First-principles data

YSc$_{3}$Al$_{8}$ [R3m, No. 160] by r2SCAN => bulk resistivity times mean free path along the axis where the product is largest 17.1 ×10⁻¹⁶ Ω m²
LaSc$_{2}$Ag$_{2}$In$_{2}$ [R$\bar{3}$m, No. 166] by r2SCAN => bulk resistivity times mean free path along the axis where the product is largest 41.5 ×10⁻¹⁶ Ω m²
Zr2Au4Zn3 [C2/m] by r2SCAN => bulk resistivity times mean free path along the axis where the product is largest 23.9 ×10⁻¹⁶ Ω m²
YIn$_{2}$Sn$_{2}$ [Cmcm, No. 63] by r2SCAN => bulk resistivity times mean free path along the axis where the product is largest 23.1 ×10⁻¹⁶ Ω m²